Computed values

DyAsO4 (space group I41/amd), at 600 K / DFT (r2SCAN) / cubic forces at classical thermal displacements percent of harmonic: 20 / four phonon percent of heat carrying phonons scattering: 9 / tunnelling percent of conductivity: 8
CaAg$_2$P$_4$O$_{12}$ (space group P4/nbm), T/K = 300 / DFT (r2SCAN) / cubic forces at classical thermal displacements percent of harmonic: 13 / four phonon percent of heat carrying phonons scattering: 12 / tunnelling percent of conductivity: 23
VS (space group Cmcm), T/K = 300 / DFT (r2SCAN) / cubic forces at classical thermal displacements percent of harmonic: 16 / four phonon percent of heat carrying phonons scattering: 6 / tunnelling percent of conductivity: 1
RbBe2P3O10 (space group C2/c), at 600 K / DFT (r2SCAN) / cubic forces at classical thermal displacements percent of harmonic: 18 / four phonon percent of heat carrying phonons scattering: 22 / tunnelling percent of conductivity: 38